bare Cu(111), F atom (bonded to 3 Cu of the surface; one of 2 alike) of reacted NF3 (split into FN (on Cu) and 2 × F (on Cu)), coverage 1.14 per nm² | r²SCAN+rVV10 (remark: other products may be lower) | min. F-Cu bond length (to surface): 2.03 Å | longest F–Cu bond length to the surface: 2.10 Å | z coordinate relative to the highest non-hydrogen atom of the slab without adsorbate: 1.4 Å